First-principles data

HSE06 on r2SCAN geometries run on amorphous In-Ga-Zn oxide (In:Ga:Zn = 2:2:1), In atom (bonded to 5 O at 2.07 to 2.29 Å), defect-free, quenched sample 2 (remark: such values missed their lab check, which had only other elements; a learned potential made the glass) finished: quadrupole coupling C_Q of ¹¹⁵In = -229 MHz
transition-state theory on r2SCAN-D4//ωB97M-V run on gas-phase reaction Ta(O)Et3 → Ta(O)HEt2 + C2H4 (remark: not checked against measurements; the saddle lies below the separated products) finished: log10 of the high-pressure rate constant in s⁻¹ (200 °C) = -2.4, log10 of the high-pressure rate constant in s⁻¹ (300 °C) = 0.0, log10 of the high-pressure rate constant in s⁻¹ (400 °C) = 1.8
PBEsol run on polar orthorhombic (Pca21) HfO2 with Ti on 12.5% of the cation sites, (001) film at +2% biaxial strain, one quasi-random Hf28Ti4O64 cell, single domain, axis 1 the long one and 3 along the polarization as counted from fluorite (remark: not checked against measurements) finished: elastic constant C11 = 118 GPa, elastic constant C22 = 331 GPa, elastic constant C33 = 337 GPa, elastic constant C23 = 91 GPa, elastic constant C13 = 25 GPa, elastic constant C12 = 15 GPa
PBE0-D3(BJ)//ωB97X-D3(BJ) run on the gas-phase dissociation CH2SiMe3 → SiMe3 + CH2, parent molecule: trimethylsilylmethyl radical (remark: not checked against measurements) finished: bond dissociation energy at 0 K = 4.24 eV
ωB97M-V//ωB97X-D3(BJ) run on gaseous TiI3, name: titanium triiodide (remark: unsure, as CCSD(T) disagrees) finished: vertical ionization energy = 8.74 eV
PBEsol + a wind-force scattering model run on TaSi2 in P6_222, No. 180, single Si self-diffusion hop by the vacancy mechanism, jump vector (0.32, -0.37, 0) in fractional coordinates, jump length 2.83 Å (remark: the same calculation in r2SCAN missed its lab check; the calculated sign isn't robust; its sign is often wrong in transition metals) finished: electron-wind coefficient K, the wind's effective charge times the resistivity (negative if pushed along the electron flow) (current along the jump) = -20 μΩ cm
r2SCAN+rVV10 run on isolated Cu atom on defective free-standing ML InSe (one V_Se, upper face), in its most strongly bound position finished: height above the sheet's mid-plane = -0.02 Å, Bader charge of Cu = -0.14 e, Hirshfeld moment of Cu = 0.09 μB, net spin moment = 1 μB, shortest Cu-Se distance = 2.53 Å, shortest Cu-In distance = 2.54 Å
PBE0-D3(BJ)/SMD//B3LYP-D4 run on aqueous cleavage of the Si-F bond of Si(OSiH3)(OH)2-F (a cluster model of fluorinated SiO2) by acid hydrolysis with H3O⁺, microsolvated by 3 extra waters, 1 mol/L etchant, associative route (remark: this method missed its lab check; probably too high, as the hydronium must stay beside the bond) finished: Gibbs energy of the product complex relative to the separated reactants (25 °C) = 54.8 kJ/mol